First-principles data

CH2NH(ads) → CH2N(ads) + H(ads) on the Co(0001) surface by harmonic transition-state theory on optB88-vdW//rev-vdW-DF2 (remark: the same calculation in rev-vdW-DF2 missed its lab check on barriers) => log10 of the forward rate constant in s⁻¹ (200 °C) 6.8, log10 of the forward rate constant in s⁻¹ (300 °C) 7.9, log10 of the forward rate constant in s⁻¹ (400 °C) 8.8, log10 of the backward rate constant in s⁻¹ (300 °C, per site at unit coverages) 2.8, log10 of the reaction probability per collision from the gas (300 °C) 0.0
surface reaction Ti(NH3)F_ads → Ti(NH3)_ads + F_ads on TiN(100), N/Ti termination by harmonic transition-state theory on optB88-vdW//rev-vdW-DF2 (remark: the same calculation in rev-vdW-DF2 missed its lab check on barriers) => log10 of the forward rate constant in s⁻¹ (200 °C) 1.1, log10 of the forward rate constant in s⁻¹ (300 °C) 3.3, log10 of the forward rate constant in s⁻¹ (400 °C) 4.9